{"formula": "tetragonal Tl3PbCl5", "sg": "P4_1", "xc": "r²SCAN+rVV10", "G [GPa]": 7.9, "Young's modulus [GPa]": 21.6, "Poisson's ratio ν": 0.36, "ρ_calc [g/cc]": 6.45, "bulk modulus under hydrostatic loading [GPa]": 26.0, "universal elastic anisotropy index": 1.0}
{"formula": "Ba3SrBi2S", "sg": "Immm", "xc": "r²SCAN+rVV10", "G [GPa]": 17.8, "Young's modulus [GPa]": 45.1, "Poisson's ratio ν": 0.26, "ρ_calc [g/cc]": 5.36, "bulk modulus under hydrostatic loading [GPa]": 31.8, "universal elastic anisotropy index": 1.4}
{"formula": "Sr3SnN", "sg": "Pm-3m", "xc": "r²SCAN+rVV10", "G [GPa]": 29.9, "Young's modulus [GPa]": 74.0, "Poisson's ratio ν": 0.24, "ρ_calc [g/cc]": 4.64, "bulk modulus under hydrostatic loading [GPa]": 47.1, "universal elastic anisotropy index": 0.14}
{"formula": "rhombohedral LaSc3Al8", "sg": "R3m", "xc": "r2SCAN", "G [GPa]": 62.3, "Young's modulus [GPa]": 150, "Poisson's ratio ν": 0.21, "ρ_calc [g/cc]": 3.53, "bulk modulus under hydrostatic loading [GPa]": 85.5, "universal elastic anisotropy index": 0.07}
{"formula": "monoclinic antimony trisulfate", "sg": "P2_1/c", "xc": "r2SCAN", "G [GPa]": 20.0, "Young's modulus [GPa]": 48.0, "Poisson's ratio ν": 0.20, "ρ_calc [g/cc]": 3.88, "bulk modulus under hydrostatic loading [GPa]": 26.1, "universal elastic anisotropy index": 0.99}
{"formula": "tetragonal Nb5Mo4Pd", "sg": "P4/mmm", "xc": "r2SCAN", "G [GPa]": 63.8, "Young's modulus [GPa]": 174, "Poisson's ratio ν": 0.37, "ρ_calc [g/cc]": 9.48, "bulk modulus under hydrostatic loading [GPa]": 215, "universal elastic anisotropy index": 0.67}
{"formula": "orthorhombic SrV3O7", "sg": "Pnma", "xc": "r²SCAN+U", "G [GPa]": 29.9, "Young's modulus [GPa]": 72.4, "Poisson's ratio ν": 0.21, "ρ_calc [g/cc]": 3.88, "bulk modulus under hydrostatic loading [GPa]": 20.3, "universal elastic anisotropy index": 6.4}
{"formula": "Sc5Pd4Pt", "sg": "P4/mmm", "xc": "r2SCAN", "G [GPa]": 42.0, "Young's modulus [GPa]": 113, "Poisson's ratio ν": 0.35, "ρ_calc [g/cc]": 7.87, "bulk modulus under hydrostatic loading [GPa]": 127, "universal elastic anisotropy index": 0.07}